DFT results

amorphous Al2O3 on amorphous InGaZnO4, Al atom (bonded to 3 O at 1.70 to 1.78 Å and 1 F at 1.76 Å; bonded to the added F; 2.0 Å into the amorphous Al2O3 from the interface) at an O vacancy with added H and F (charge +2; 0.1 Å into the amorphous Al2O3 from the interface) in a stack by r2SCAN ΔSCF on HSE06 geometries (remark: atoms' shifts narrowly missed their lab check; one small model of the interface; includes a wider rearrangement of the stack; the frozen core made Al's shifts 12% off in test molecules) => Al 2p core-level shift relative to the same atom in the defect-free structure 0.80 eV
Mo(110)/a-Al2O3/Mo(110) MIM structure with 6.2 added oxygen atoms per nm², Al atom (bonded to 4 O at 1.77 to 1.88 Å; 2.6 Å from the defect's centre; 2.5 Å into the amorphous Al2O3 from the electrode's outer plane) at H on O's site (1.0 Å outside the electrode's outer plane) in a stack by r2SCAN ΔSCF (remark: atoms' shifts narrowly missed their lab check; one small model of the interface; the stack has a lower, rebuilt form; the shift's zero is unsure by a few tenths of an eV; the frozen core made Al's shifts 12% off in test molecules) => Al 2p binding energy minus its average over sites 3 to 5.5 Å from the metal in amorphous Al2O3 without the defect -0.98 eV